r2SCAN+rVV10 run on amorphous HfO2 with 6.7 OH per nm², reaction C6H6N* + H2O → aniline + OH* at a full inhibitor layer of aniline (bound by aniline + OH* → C6H6N* + H2O; 4.2 per nm²), 1.19 nm² cell (remark: one patch of a glass that a learned potential made) finished: interatomic distance across the newly formed O–Hf bond in the relaxed product = 2.21 Å